Crystal & Method & Remark & φ_Bp [eV] \\
\hline
Hf3Sn on amorphous ZrO2 & r²SCAN with HSE06 band edges & a learned potential made the glass; doubtful & 4.19 \\
cubic RuAl(100) on top of cubic PbSe(100), coincidence cell 2 & r²SCAN+rVV10 with HSE06 band edges & this method failed a lab check: a barrier's change between two metals on one substrate & 0.388 \\
cubic Mo₃Si(111) on top of rhombohedral Bi₂Se₃(0001) & r²SCAN+rVV10 with HSE06 band edges & this method failed a lab check: a barrier's change between two metals on one substrate & 0.848 \\
a-Al₂O₃/RuY interface & r²SCAN with HSE06 band edges & a learned potential made the glass; doubtful & 5.07 \\